Computed values

Q: What does r2SCAN+SOC give for hole-type charge carriers in platinum tin sulfide PtSnS₄ in No. 10 (remark: The undoped crystal's own electrons and holes change the coefficient by 10 μV/K or more up to 10¹⁸ per cm³ at 900 K, and the second set's often at heavier doping and lower temperature too. Those values hang on the gap, and on giving electrons and holes the same relaxation time. r2SCAN usually makes a gap too narrow. HSE06 gives these bands a gap of 1.82 eV)?
A: The absolute Seebeck coefficient S(T = 600 K) at doping level N = 1e+18 cm⁻³ is 663 μV K⁻¹, the absolute Seebeck coefficient S(T = 600 K) at doping level N = 1e+19 cm⁻³ is 465 μV K⁻¹, the absolute Seebeck coefficient S(T = 600 K) at doping level N = 1e+20 cm⁻³ is 271 μV K⁻¹ and the absolute Seebeck coefficient S(T = 600 K) at doping level N = 1e+21 cm⁻³ is 114 μV K⁻¹.